Inᵢ diffusion in TiSi₂ (space group Cmcm) (axes a < c < b) was studied in PBEsol on r2SCAN geometries (remark: not checked against measurements; a lower, disordered structure isn't counted), where its E_m in the (010) plane equals 2.07 eV, its 3D migration barrier equals 2.45 eV and its transition-state solution energy of In, highest saddle, vs. elemental bulk In equals 7.91 eV.

Within HSE06, an O vacancy with added 2 H near the interface of SiO2 on the polar faces of GaN (0.7 Å into the amorphous SiO2 from interface 1, the Ga face, (0001), of GaN against SiO2) (remark: one site in one model; the passivant doesn't stay bonded at the defect) is found to have a net spin magnetic moment in charge state +4 of 0.00 μB.

Cl* on Si-terminated IrSi(011), axes b < a < c, pre-covered by 2.5 CH₂CHCH₂*/nm² (lateral cell area: 1.57 nm²) was studied in rev-vdW-DF2, where its d_min(Cl–Si), adsorbate Cl to surface Si equals 2.12 Å.

Within HSE06, Hf on Al's site next to Ti on Al's site in wurtzite AlN (space group P63mc) (charge +1, spin 1/2, about Cs symmetry, nucleus: Al with 4 N at 1.87 to 1.91 Å, 2.96 Å from the atom with the most spin, mean of 2 alike) (remark: the isotropic part lacks core polarization) is found to have an aluminum-27 A-tensor principal value closest to zero of 2.81 MHz, an intermediate-magnitude principal value of the ²⁷Al hyperfine tensor of 3.11 MHz and a largest-magnitude principal component of A(²⁷Al) of 4.87 MHz.

Within binary-encounter-Bethe (BEB) theory on G0W0 levels//ωB97X-D3(BJ), gaseous NbF5(SMe2) (name: (dimethyl sulfide)pentafluoroniobium) (remark: not checked against measurements) is found to have a total ionisation cross section σ_ion for 12 eV electrons of 0.161 Å², a total ionisation cross section σ_ion for 15 eV electrons of 0.832 Å², a total ionisation cross section σ_ion for 20 eV electrons of 4.28 Å², a total ionisation cross section σ_ion for 30 eV electrons of 10.3 Å², a total ionisation cross section σ_ion for 50 eV electrons of 16.2 Å² and a total ionisation cross section σ_ion for 70 eV electrons of 18.3 Å².

Within r2SCAN on r2SCAN+rVV10 geometries, a surface N atom (bonded to 2 Si, and to C of the adsorbate; 0.3 Å below the adsorbate-free surface's top heavy atom) beside reacted CHF3 (split into CHF (on N) and 2 × F (on Si)) on bare β-Si3N4(0001) (coverage 0.67 per nm²) (remark: the surface is metastable, as it has a lower form; other products may be lower; less sure, as electrons probably drifted into a level that the hole pulls down) is found to have a Q_Bader of N (final state, incl. core-hole charge) of -1.43 e.

The band of the O-H stretch of weakly hydrogen-bonded OH bonded to Si (2 modes per cell) at the reacting site after the step Ta-O-H* + HfCl4 → Ta-O-HfCl3* + HCl (earlier: TaCl5 binds at O-H and loses Cl as HCl, then H2O replaces the grafted group's Cl with OH, releasing HCl (four times)) on α-cristobalite SiO2(101) with 4.9 single silanols per nm² (1.6 nm² cell) was studied in r2SCAN+rVV10 (remark: such values missed their lab check in r2SCAN+rVV10; the product may have lower forms), where its intensity-weighted centroid of the harmonic frequencies equals 3718 cm-1 and its harmonic wavenumber ν̃ of the deuterated analogue (D instead of H) equals 2707 cm-1.

Within r2SCAN with half a core hole, an O atom (neighbours Ga at 1.83 Å (which has 4 O), Zn at 2.00 Å (4 O), Zn at 2.04 Å (4 O), In at 2.22 Å (5 O)) in amorphous indium gallium zinc oxide with an atomic ratio of In:Ga:Zn = 2:1:1 (quenched, defect-free, sample ID 7, 1 eV broadening applied, energy calibrant: measured ZnO peak) (remark: not checked against measurements; a learned potential made the glass) is found to have an O K-edge absorption cross section at the 1st of 2 peaks of 1.28 Mb and an O K-edge XAS intensity at the top of peak 2 of 2 (as a cross section) of 0.80 Mb.

Within a mean-field microkinetic model on optB88-vdW//rev-vdW-DF2 (worse than guessing on published processes), thermal ALD of NiAl on Al-terminated NiAl(100) from Ni(iPr-amd)2, then Al(N(CH3)2)3, then H2 (doses: 10 Pa for 2 s then 100 Pa for 10 s then 100 Pa for 10 s, with 5 s purges, iPr-amd: N,N'-diisopropylacetamidinate) (remark: this model missed its lab check; the model has no sink for the precursor's carbon, so any that stays limits growth; no growth of NiAl, with solid AlN favoured; that may be false, as this functional puts deposition too far uphill; not yet steady) is found to have a net GPC (Al, 400 °C) of 0.12 atoms/nm² and a net GPC (Ni, 400 °C) of 0.024 atoms/nm².

Within PBEsol ΔSCF on HSE06 geometries, an O atom (bonded to 1 Si at 1.63 Å and 1 Hf at 1.91 Å with an angle of 163°; 5.1 Å from the defect's centre; at the SiO2/HfO2 interface nearest the channel's lower face) at interstitial H (charge -1; 0.6 Å into the amorphous SiO2 from the SiO2/HfO2 interface nearest the channel's lower face) in a stack of HfO₂/SiO₂ gate stack on Si(110) (remark: atoms' shifts narrowly missed their lab check; one small model of the interface) is found to have an O 1s BE shift vs. the mean BE inside defect-free a-SiO₂ on the channel's top surface of -0.73 eV, an initial-state part of the O 1s shift relative to the mean line inside the amorphous SiO₂ on the channel's upper face without the defect of -0.21 eV and a final-state contribution to the O 1s core-level shift, referenced to the mean line in the defect-free amorphous SiO₂ on the channel's upper face of -0.52 eV.

Within rev-vdW-DF2, H loss from SiH₃Cl* to give SiH₂Cl* and H* on the Si-terminated (110) facet of Mo₃Si already carrying 8.9 Si adatoms per nm² (lateral cell area: 1.35 nm²) (remark: this method missed its lab check on clean surfaces' barriers) is found to have an activation energy from the adsorbed reactant of 0.46 eV, an activation energy of the reverse reaction from the separately adsorbed products of 1.38 eV and a transition-state energy referenced to the vapor-phase reactant of 0.06 eV.

Within r2SCAN on HSE06 geometries, a complex of oxygen-site nitrogen and zirconium-site yttrium in monoclinic ZrO₂ (charge -1, spin 1/2, on the O site with 4 Zr at a mean 2.21 Å, about C1 symmetry, nucleus: O with 3 Zr at 2.05 to 2.17 Å, 2.85 Å from the atom with the most spin) (remark: this charge is never the stable one; in a test radical the isotropic part was over 25% off the all-electron value) is found to have an isotropic part of the ¹⁷O hyperfine tensor of -8.20 MHz and an electron–nuclear dipolar coupling constant T for ¹⁷O (A∥ = A_iso + 2T) of -5.45 MHz.

Within r2SCAN+rVV10//rev-vdW-DF2, the surface step Al(C₂H₅)F₂* → AlF₂* + C₂H₅* on Al-terminated ZrAl₃(110) with the D0₂₃ structure (remark: the same calculation in rev-vdW-DF2 missed its lab check; the top lies below the separated reactants or products) is found to have an activation energy from the adsorbed reactant of 0.48 eV and a transition-state energy referenced to the vapor-phase reactant of -1.85 eV.

Magnesium-site technetium in B1 MgO (charge 0, spin 1/2, about D4h symmetry, nucleus: Mg with 6 O at 2.09 to 2.12 Å, 2.99 Å from the atom with the most spin, mean of 4 alike) was studied in HSE06, where its C_Q(²⁵Mg) equals 0.89 MHz and its Voronoi spin population of the atom equals 0.003 electrons.

Within RPBE, diffusion of the pair of substitutional S and a vacancy on Si sites along the coincidence interface of tetragonal MoSi2(110) with Ti(0001) (4:9 lattice match, 0.1° rotation, strains of 2.8% and 2.5% in Ti) (remark: the same calculation in r2SCAN missed its lab check; an idealized interface) is found to have a migration energy barrier in the [-111] direction of 3.17 eV, a migration activation energy in-plane, at right angles to [-111] of 3.17 eV, a migration barrier along the easiest direction, referenced to bulk of 2.12 eV and a migration barrier in the easiest direction minus the bulk's, plus the segregation energy of -0.04 eV.

an isolated Ru adatom at the A step of stepped Ru(0001), the step having a square microfacet and Cu in every third edge site was studied in transition-state theory on r2SCAN+rVV10 with PBEsol's prefactor (remark: this method missed its lab check on barriers; the program warned about an electronic state; the slab's magnetism may be an artefact; the added element's arrangement is assumed), where its terrace diffusion hop rate per path at 25 °C equals 19 s⁻¹.

aqueous W-O scission with F⁻ as the etching species (WO₂(OH)-OWO₂OH cluster for WO₃) (1 M etchant, no further explicit water, pathway beginning with the metal binding the incoming group) was studied in ωB97M-V/C-PCM//B3LYP-D4 (remark: this method missed its lab check; includes the metal's uptake of water; the metal may hold too few waters; with so few waters the separated reactants lie too high, so the etchant seems too reactive; forms with a further bridge, which can be much lower, were left out), where its Gibbs energy change ΔG for forming the prereaction complex from the separated reactants at 25 °C equals -98.6 kJ/mol, its G(TS1) − G(separated reactants) for W–F bond formation with H transfer at 25 °C equals -106.4 kJ/mol, its free energy at 25 °C of the intermediate with the bond unbroken and a new non-aqua ligand on the metal centre, relative to the isolated reactants equals -137.0 kJ/mol, its ΔG‡ of the second TS (W–O scission with H transfer, 25 °C) measured from the separated reactants equals -109.4 kJ/mol and its ΔG of the product complex vs. separated reactants (25 °C) equals -105.7 kJ/mol.

the gas-phase dissociative ionization e⁻ + SnMe3(NiPr2) → SnMe3 + NiPr2⁺ (rearranged) + 2 e⁻ was studied in PBE0-D3(BJ)//ωB97X-D3(BJ) (remark: not checked against measurements), where its 0 K thermochemical limit for the reaction equals 7.16 eV.

Co at the (221)[1-10] Σ9 STGB of fcc Rh (substitutional solute on the Rh site, 2.31 atoms nm⁻²) was studied in r2SCAN + Landauer transport (remark: this method missed its lab check on pure metals' clean boundaries; the functionals differ widely on the added resistance; what a magnetic solute adds depends strongly on the functional; may not be converged), where its spin-up specific resistance equals 0.890 fΩ m² and its AR_↓ equals 0.887 fΩ m².

Mg-doped rock-salt SrO (4 Mg replacing Sr in 16 formula units) (one stress-free quasi-random supercell, space group: P1, pseudocubic axes: a ≤ b ≤ c, single domain, temperature: 0 K, strain: fixed) was studied in r2SCAN+rVV10 with PBEsol's Born charges and ε∞ (remark: not checked against measurements), where its ε_r along a between E = −1 and +1 MV/cm equals 23.9, its dielectric polarisation induced along a by a 1 MV cm⁻¹ field in the lower-permittivity sense equals 2.01 μC/cm2, its a-axis stored energy density U at 1 MV/cm for the stiffer polarity equals 1.00 J/cm³, its induced polarization along the a axis at 1 MV/cm for the softer field polarity equals 2.04 μC/cm2 and its W_st (1 MV/cm, E ∥ a, softer sense) equals 1.04 J/cm³.

Within rev-vdW-DF2, a single Sc-for-Ta substitution 3.3 Å under the terminating Si plane of TaSi₂(10-12) is found to have a Sc height above the topmost atoms of the clean surface of -3.13 Å, a Sc displacement from the ideal lattice site of 0.18 Å, a nearest-neighbor Sc–Si distance of 2.64 Å, a nearest-neighbor Sc–Ta distance of 3.16 Å, a net Bader charge of Sc of 1.29 e and a maximum displacement of the host atoms of 0.66 Å.

Within r2SCAN+rVV10, one HCl molecule in amorphous GeS₂ network (transition state with closest guest–host pair H···S at 2.01 Å, in one cell's bottleneck centred 2.37 Å from the nearest atom of the glass without the guest) (remark: a learned potential made the glass; for the intact gas, which may also react with the glass) is found to have a net Bader charge on the molecule of -0.09 e, an intramolecular bond distance of 1.328 Å, a displacement of the most displaced atom of the amorphous host of 0.91 Å and an E_strain (glass) of 0.48 eV.

Within r2SCAN+rVV10, the reaction B-C + CH3OH → B-OCH3 + H-C of one molecule with one B-C bond in a-SiBCN containing 8 at.% H (Si₂₈B₂₄N₅₄C₈H₁₀ cell) (at one B–C bond (1.65 Å) chosen for its low-lying transition state, where the attacked B has 2 N and 1 C neighbors and the leaving C has 3 B and 1 Si, at 103°, 113° and 117° to the bond) (remark: barely checked against measurements; the glass is a bond-switching model; this glass's gap and easiest reactions may be those of defects; probably about 0.2 eV too low, to judge by coupled cluster on molecules) is found to have an energy of the transition state with respect to the separated reactants (free molecule and glass) of 0.82 eV and a transition-state energy above the molecule's lowest state beside the bond of 1.56 eV.

interstitial H at the interfaces of Si₃N₄ on both polar surfaces of GaN (Ga-face (0001) GaN/amorphous Si₃N₄ interface 1, 1.0 Å on the a-Si₃N₄ side, bonded to 1 N in charge state +1, to 1 Si in charge state -1) was studied in r2SCAN (remark: one site in one model; the defect moves or rebonds away from this site; the same calculation in HSE06 missed its lab check), where its (+1/-1) charge transition level above the VBM of GaN equals 2.23 eV.